DFT results

r2SCAN+rVV10 gives the (112) face of tetragonal BaHgSe2 (space group No. 140) an E_surf of 0.4 J m⁻². DFT-LDA gives cubic ScHf3Pt4Ge4 (space group No. 215) a modulus of rigidity of 52 GPa and a Young's modulus E of 140 GPa. r²SCAN gives cubic Y6Al2O (space group No. 225) a volume of 24 Å3/atom. r²SCAN predicts that tetragonal CuBe3 (space group No. 115) has a volume of 9 Å3/atom.